Computed values

| Formula | Space group | Case | Functional | Remark | Result | observed |
|---|---|---|---|---|---|---|
| rhombohedral ordered Mg<sub>0.2</sub>Hg<sub>0.8</sub>S | R3m | - | r2SCAN | doubtful: two programs disagree under PBEsol | lattice constant c 50.76 Å | - |
| rhombohedral PtNi | R-3m | biaxial ε<sub>∥</sub> = -1%, (11-20) plane | r2SCAN | - | lattice constant c 12.59 Å; density 15.94 g/cm³; mean distance to the nearest neighbour 2.604 Å; shortest distance from Ni to its first shell of neighbours 2.604 Å; longest distance from Ni to its first shell of neighbours 2.722 Å; strain normal to the (11-20) plane 0.829 % | - |
| tetragonal Li<sub>2</sub>O (lithia) | P4<sub>2</sub>/mnm | +0.75% uniaxial deformation along [100] | PBEsol | - | lattice constant c 3.060 Å; density 1.765 g/cm³; mean distance to the nearest neighbour 1.890 Å; shortest distance from O to its first shell of neighbours 1.890 Å; longest distance from O to its first shell of neighbours 1.909 Å; mean transverse strain -0.357 % | unstrained Li2O (Fm-3m): density = 2010 kg/m³ (298 K, theoretical density) |
| hexagonal ZrS<sub>2</sub> (zirconium(IV) sulfide) | P6<sub>3</sub>mc | +3% uniaxial deformation along [11-20] | HSE06+D3 | - | lattice constant c 12.02 Å; density 3.608 g/cm³; mean distance to the nearest neighbour 2.547 Å; shortest distance from Zr to its first shell of neighbours 2.547 Å; longest distance from Zr to its first shell of neighbours 2.575 Å; mean transverse strain -0.592 % | unstrained ZrS2 (P-3m1): density = 3.82 g/cm³ (pycnometry) |